| crystal | space group | functional | remark | directional harmonic mean hole mass ⟨1/m_h*⟩⁻¹ [mₑ] | shear modulus (VRH average) [GPa] | E_VRH [GPa] | highest Γ-point phonon frequency of the simulation cell [cm^-1] | formation energy referenced to the Cmc21 phases of AtCl3 and AtBr3 [meV per atom] | isotropic Poisson ratio (VRH) |
|---|---|---|---|---|---|---|---|---|---|
| At2BrCl5 | Cm, No. 8 | HSE06+D3(BJ) | doubtful: it relaxed to a cell whose proportions differ from the given one's by over 8% | 1.138 | 4.05 | 10.94 | 330.9 | 6.973 | 0.352 |